the reaction Ru(acac)2(CO)2* → Ru(acac)(CO)2* + acac* on Ru(10-15) precovered with 5.9 CO per nm², 1.69 nm² cell, acac: acetylacetonate by optB88-vdW//rev-vdW-DF2 (remark: the same calculation in rev-vdW-DF2 missed its lab check on clean surfaces' barriers; any barrier to entering the layer is left out; DFT didn't follow the whole path) -> ETS relative to the gas-phase reactant -1.68 eV